{"formula": "interstitial O near the interface of Hf0.5Zr0.5O2/SiO2 on Si(001)", "case": "0.1 Å into the amorphous Hf0.5Zr0.5O2 from interface 2, the first interface of SiO2 with Hf0.5Zr0.5O2, bonded to 1 Si + 2 Zr at charge 0, bonded to 1 Si + 2 Zr at charge -2", "xc": "HSE06", "remark": "one site in one model; shallow levels aren't counted; the defect moves or rebonds away from this site; its depth differs with its charge", "defect charge stable across the Si bandgap [e]": -2}
{"formula": "near-interface O interstitial in SiO2/Si(110)", "case": "depth 1.7 Å in Si (interface 1), bonded to 2 Si in charge state 0 and to 2 Si in charge state -2", "xc": "HSE06", "remark": "one site in one model; shallow levels aren't counted; the defect moves or rebonds away from this site", "defect charge stable across the Si bandgap [e]": 0.00}
{"formula": "V_O defect in the interface region of Si2N2O on Si(001)", "case": "2-coordinated site (all Si) in amorphous Si2N2O, 1.9 Å away from interface 1", "xc": "HSE06", "remark": "one site in one model; shallow levels aren't counted", "defect charge stable across the Si bandgap [e]": 0.00}
{"formula": "Si dangling bond with two Si back bonds and one O back bond near the Si(001)/HfSiO4 interface after F addition", "case": "in the silicon, 0.7 Å away from interface 1 with HfSiO4, top (001) face", "xc": "HSE06", "remark": "one site in one model; shallow levels aren't counted; a lower structure may be missing", "defect charge stable across the Si bandgap [e]": 0.00}
{"formula": "near-interface Hf_Si in the HfO2/Si(001) system", "case": "8.1 Å into the Si from interface 2, the lower (001) face of Si against HfO2, at a site bonded to 4 Si", "xc": "r2SCAN", "remark": "one site in one model; shallow levels aren't counted", "defect charge stable across the Si bandgap [e]": 0.00}
{"formula": "an N vacancy near the interface of Si3N4 on Si(111)", "case": "2.4 Å into the amorphous Si3N4 from interface 1, at a site bonded to 3 Si", "xc": "HSE06", "remark": "one site in one model; shallow levels aren't counted", "defect charge stable across the Si bandgap [e]": 1}
{"formula": "near-interface Ge_Si in the Si4O5N2/Si(001) system", "case": "a-Si4O5N2 side, 1.4 Å from interface 2, local coordination 1 N + 3 O", "xc": "HSE06", "remark": "one site in one model; shallow levels aren't counted", "defect charge stable across the Si bandgap [e]": 0.00}